Relaxed structures from a DFT study of these cases:
- an N dangling bond (backed by two Si) with added H near the interface of SiO2 on Si3N4 (model 2)
- an N dangling bond (backed by two Si) near the interface of SiO2 on Si3N4 (model 2)

They can include metastable forms and reference structures, such as a clean host or a free molecule. Learned potentials proposed many of the starting structures, and made any amorphous part.

A periodic cell (H17N81O72Si94), relaxed in HSE06:
264
Lattice="11.3 0 0 0 11.3 0 -0.2279 0.9257 25.4412" pbc="T T T"
Si 1.519 0.659 0.143
O 9.86 2.135 0.097
O 3.11 3.387 0.131
O 10.493 9.264 0.112
H 6.306 5.015 0.375
H 2.434 9.17 0.682
N 7.232 5.167 0.754
O 10.675 6.54 0.825
Si 8.713 1.286 0.897
N 2.09 5.81 0.864
H 7.616 8.985 0.923
O 2.914 0.929 0.969
N 0.331 0.155 1.242
H 2.62 6.622 1.157
N 6.972 8.275 1.226
N 7.343 2.34 1.35
Si 0.235 9.705 1.288
Si 3.097 2.467 1.471
N 1.837 9.099 1.496
N 9.583 4.222 1.554
Si 7.309 6.613 1.659
Si 7.883 3.946 1.79
H 5.663 0.432 1.904
N 1.576 2.989 2.216
Si 1.724 4.8 2.206
Si 10.186 5.733 2.168
Si 6.012 1.778 2.395
N 9.216 0.836 2.502
N 4.491 2.723 2.482
N 5.856 6.651 2.525
Si 5.87 8.337 2.544
N 8.73 6.498 2.746
Si 10.803 0.188 2.767
N 10.803 9.767 2.822
N 4.315 8.903 2.928
N 0.364 5.535 3.037
Si 2.678 9.31 3.006
H 5.349 6.007 3.097
H 10.133 9.128 3.215
H 2.731 0.371 3.26
N 7.487 4.251 3.485
N 2.756 4.872 3.574
N 2.818 10.848 3.828
Si 1.107 2.441 3.887
Si 3.792 3.511 3.928
Si 8.458 1.227 4
N 6.793 1.733 3.967
N 0.27 0.937 4.109
N 6.463 8.919 4.106
Si 8.165 5.664 4.166
N 1.955 8.285 4.185
H 1 8.6 4.338
Si 1.215 5.066 4.484
N 2.665 2.395 4.591
Si 4.803 8.794 4.607
Si 6.712 3.328 4.717
N 0.347 3.625 4.903
N 9.179 2.438 5.052
N 5.052 3.752 5.06
N 9.567 5.452 5.195
N 7.021 6.413 5.229
N 4.246 7.208 5.19
N 8.843 11.262 5.183
Si 7.311 8.12 5.338
Si 2.586 7.417 5.497
N 8.993 8.235 5.526
Si 3.337 11.134 5.461
Si 10.074 3.831 5.613
Si 0.413 0.267 5.773
N 1.755 5.911 5.8
N 4.245 9.777 5.866
N 11.195 9.9 5.923
Si 9.452 9.842 5.954
Si 5.53 6.701 6.146
N 4.269 1.102 6.212
Si 2.838 2.026 6.242
N 1.965 0.5 6.342
Si 9.206 1.26 6.291
N 7.351 3.794 6.265
Si 9.562 6.776 6.373
N 6.242 8.221 6.709
Si 4.864 3.853 6.815
N 10.763 1.155 6.919
N 11.011 7.205 7.149
N 2.057 8.025 7.057
Si 0.511 8.798 7.134
N 3.19 3.471 7.154
Si 5.323 9.575 7.229
Si 7.209 5.175 7.347
N 5.462 5.453 7.296
Si 1.261 6.454 7.32
N 10.165 3.802 7.418
N 8.791 10.038 7.523
N 6.134 11.058 7.5
N 8.201 1.44 7.644
N 8.582 6.17 7.646
Si 5.029 1.063 7.723
Si 7.298 2.85 7.735
N 5.628 2.645 7.824
Si 10.833 2.366 8.132
Si 7.693 11.166 8.132
H 9.119 9.378 8.216
N 1.129 2.643 8.624
Si 2.364 3.793 8.605
Si 9.271 4.832 8.568
N 0.105 9.509 8.603
H 11.17 10.491 8.571
N 7.703 4.145 8.744
N 1.819 5.477 8.661
N 4.627 9.357 8.74
H 4.153 8.47 8.944
N 4.266 0.796 9.287
H 7.712 11.007 9.557
N 10.371 1.905 9.825
N 10.089 5.241 10.015
Si 4.502 10.52 9.957
N 3.218 3.42 10.129
Si 2.208 6.401 10.054
N 3.696 7.269 10.052
Si 0.73 2.162 10.235
Si 0.024 8.82 10.153
H 4.572 6.829 10.292
N 1.361 7.831 10.409
Si 3.571 1.765 10.517
N 9.759 8.112 10.597
H 7.07 8.415 10.59
N 1.95 1.145 10.796
N 3.083 10.068 10.929
Si 9.64 6.507 11.062
Si 2.894 8.397 11.103
N 0.231 10.174 11.147
N 7.859 1.565 11.237
N 0.719 3.52 11.246
N 5.761 10.713 11.153
Si 9.514 1.983 11.372
H 7.253 2.364 11.382
Si 8.274 8.658 11.381
N 8.606 10.33 11.437
Si 2.299 3.975 11.51
Si 10.707 4.504 11.505
Si 1.717 10.955 11.546
N 2.258 5.622 11.582
O 8.062 6.316 11.605
Si 7.292 11.348 11.737
Si 10.149 10.629 12.012
N 4.417 1.608 12.101
N 9.531 3.496 12.186
N 10.725 6.034 12.338
N 10.453 0.976 12.412
O 4.649 5.372 12.411
Si 5.107 11.368 12.59
N 3.247 7.87 12.687
Si 3.27 6.189 12.832
O 7.053 3.941 12.936
O 2.689 3.391 12.953
N 8.177 8.249 13.097
Si 7.817 6.577 13.255
N 1.563 11.209 13.29
Si 5.745 4.759 13.423
H 3.601 8.517 13.372
N 6.639 11.397 13.382
Si 3.932 2.542 13.49
Si 8.585 3.898 13.535
O 4.074 10.514 13.473
N 10.309 10.142 13.652
Si -0.046 11.57 13.809
O 6.383 6.184 13.937
N 8.882 5.497 14.113
Si 10.415 6.281 14.052
O 4.959 3.578 14.227
Si 9.186 9.049 14.263
Si 2.907 11.281 14.305
O 2.895 5.768 14.352
O 3.46 1.484 14.607
O 8.768 2.811 14.73
O 10.095 7.753 14.719
O 0.329 5.701 14.94
Si 6.936 11.002 15.033
O 8.177 9.927 15.233
O 0.067 0.889 15.267
Si 1.825 5.566 15.543
O 5.62 10.321 15.709
O 2.894 10.544 15.734
O 7.16 1.092 15.874
Si 8.286 2.216 16.167
O 1.885 4.074 16.169
Si 4.26 10.15 16.55
O 2.188 6.667 16.672
Si 10.973 0.874 16.841
O 9.435 1.353 16.932
O 4.05 8.604 16.932
O 7.825 3.514 17.055
O 3.05 2.047 17.347
Si 1.793 3.045 17.409
O 9.007 5.966 17.417
O 0.49 2.102 17.47
O 10.664 8.087 17.54
O 0.051 10.712 17.477
Si 2.961 7.672 17.677
Si 7.896 4.878 17.948
O 4.335 11.08 17.864
O 6.406 5.55 18.069
Si 0.243 9.272 18.242
Si 10.097 6.773 18.319
O 1.794 8.68 18.31
Si 3.768 1.149 18.469
O 3.944 6.77 18.648
O 1.78 3.877 18.785
O 0.081 5.878 18.77
O 4.968 2.056 19.051
Si 5.255 5.939 19.174
O 8.481 4.548 19.415
O 2.728 0.815 19.683
Si 0.829 4.783 19.713
O 9.392 7.31 19.683
O 10.859 9.475 19.723
O 4.692 4.561 19.817
O 8.774 2.11 20.115
Si 4.954 3.062 20.317
O 10.921 3.865 20.331
Si 9.318 3.637 20.441
O 6.005 6.732 20.382
Si 9.874 8.527 20.631
O 1.877 5.435 20.764
O 6.438 11.759 20.79
Si 7.479 1.688 20.999
O 6.426 2.948 20.997
Si 2.947 1.144 21.257
O 3.74 2.584 21.312
O 8.534 9.191 21.26
O 10.785 7.969 21.847
O 8.889 4.01 21.944
O 3.982 11.346 21.871
O 1.531 1.1 22.048
Si 5.908 6.506 21.992
Si 2.658 6.035 22.073
Si 5.569 11.326 22.128
O 4.282 6.254 22.207
O 2.103 7.548 22.172
O 8.163 1.322 22.429
O 6.108 9.861 22.407
Si 7.526 9.11 22.546
O 6.63 5.204 22.593
O 1.119 9.923 22.573
O 6.877 7.624 22.709
Si 0.816 8.352 22.676
Si 0.795 11.399 23.117
Si 7.914 4.432 23.166
O 2.142 5.055 23.251
O 10.485 11.541 23.37
O 5.877 0.944 23.451
Si 7.338 1.576 23.801
O 8.389 9.818 23.753
O 7.243 3.171 23.945
O 8.889 5.184 24.211
O 0.581 7.975 24.213
Si 9.357 10.96 24.439
O 1.045 2.836 24.562
Si 1.564 4.382 24.592
O 1.506 11.62 24.567
N 0.15 5.259 25.079
N 8.249 12.203 25.116
Si 9.86 4.664 25.424
Si 0.425 6.94 25.412
